| Formula | Space group | Method | Result |
|---|---|---|---|
| NpCl5 | I4/m | r2SCAN+rVV10 | magnetic moment 0.0 μ_B/atom |
| TaNbFe2B2 | Amm2 | DFT (r2SCAN) | absolute local spin moment on Nb including SOC 0.17 Bohr magnetons; total spin magnetic moment with spin-orbit coupling 4.38 μB per formula unit |
| Ti2V3Co | R-3m | DFT (r2SCAN) | density of states at the Fermi energy 0.49 per eV per atom |
| Sc2MnZn3 | P63/mmc | DFT (r2SCAN) | hyperbolic bandwidth 0.00 eV; average interband dielectric loss factor ε″ over the 800–2500 nm band 35 |